Crystal & Symmetry & System & Theory & Remark & Volume [Å³/atom] \\
\hline
Ca6La3SrBa2 & I4mm & +3% isotropic strain within the (110) plane & optB88-vdW & doubtful: it relaxed to a cell whose proportions differ from the given one's by over 8% & 43 \\
GaCuAu4 & Cmmm & - & DFT (PBEsol) & - & 16 \\
SnTlScBr6 & P312 & uniaxial strain ∥ [1-100]: -0.75% & SevenNet-l3i5 (machine-learned potential) & - & 39 \\
Ti2V3Ni & R-3m & - & TM & - & 14 \\
full-Heusler AlCo2Mn & - & - & r²SCAN-L & - & 11 \\
Pt2Sc2Mg & Immm & - & revTPSS & - & 19 \\
LiThNSe & R-3m & - & DFT (r2SCAN) & - & 19 \\
ZrTa3C4 & P-6m2 & - & DFT (r2SCAN) & - & 12 \\
Zn3Mg2S5 & Imm2 & - & DFT (r2SCAN) & - & 21 \\
SrBiSe3 & C2/m & - & DFT (PBEsol) & - & 32 \\
ZnAuTi4 & P4/mmm & - & vdW-DF3-opt2 & - & 16 \\
TiZn2Ge & C2/m & - & BEEF-vdW & - & 15 \\
In6PAs4Sb & P3m1 & - & PET-OMat-S (machine-learned potential) & - & 30 \\
InScN2 & C2/m & - & DFT (r2SCAN) & - & 12 \\
TaZr3N & Pm-3m & - & DFT (PBEsol) & - & 18 \\
GaAu3Sr2 & Pmm2 & - & DFT (PBEsol) & - & 24 \\
CuMo2B2 & Immm & - & DFT (PBEsol) & - & 10 \\
Pt2HfSr & P4/mmm & - & SevenNet-l3i5 (machine-learned potential) & - & 21 \\
OsNb11 & Immm & pressure: 6 GPa & optPBE-vdW & - & 17 \\
CoTeI & Pmmn & - & vdW-DF2 & - & 30 \\
Ca3MgTe4 & P-43m & - & DFT (PBEsol) & - & 41 \\
Ti2HfSiC4 & P3m1 & - & DFT (PBEsol) & - & 13 \\
Nb3HfP4 & Pm-3m & - & DFT (LDA) & - & 16 \\
Zn2Rb2OSe2 & C2/m & uniaxial strain ∥ [100]: +2% & r²SCAN+D3(BJ) & - & 24 \\